DFT results

formula  symmetry  system  theory  remark  substitution energy [eV]
WGeSi  Fmm2  Ga_Si center (site 2 of 3), 1 in 12  PBEsol  doubtful: it relaxed to a cell whose proportions differ from the given one's by over 8%  0.39
Y2Rh2In  C2/m  La_Y center, 1 in 12  PBEsol  doubtful: it relaxed to a cell whose proportions differ from the given one's by over 8%  0.31
15R-carborundum  R3m  Bi_Si center (site 3 of 5), 1 in 20  TM  doubtful: it includes the strain energy of another functional's geometry  6.35
Ga4TeSe3  Pmn21  S substituting for Te, 1 in 4  MACE-MPA-0+D3(BJ) (machine-learned potential)  -  -0.79
MgY2Ag  Fm-3m  Au_Ag center, 1 in 8  r²SCAN+D3(BJ)+SOC  doubtful: it includes the strain energy of another functional's geometry  -1.26
tellurium(VI) oxide (TeO3)  R-3c  Be_Te center, 1 in 8  TM  -  4.49
ordered AuIn0.5Al1.5  P-4m2  Mg_In center, 1 in 4  LDA  doubtful: it includes the strain energy of another functional's geometry  -0.49
Ti3Ni2Au3  P-62m  Sc_Ti center, 1 in 9  HSE06  doubtful: it includes the strain energy of another functional's geometry  -0.68
Hf3Zr3CN5  Pmm2  O_N center (site 3 of 5), 1 in 10  HSE06  -  -1.38
HfZr3NbS10  P3m1  Sb_S center (site 7 of 10), 1 in 30  LDA  doubtful: it includes the strain energy of another functional's geometry  3.29
RbGaCr2O8  C2/m  K incorporated on the Rb sublattice, on 1 of 4 sublattice sites  HSE06  doubtful: it includes the strain energy of another functional's geometry  0.08
CdZn2S3  Cm  Al substituting for Cd (site 2 of 2), 1 in 6  AM05  doubtful: it includes the strain energy of another functional's geometry  0.29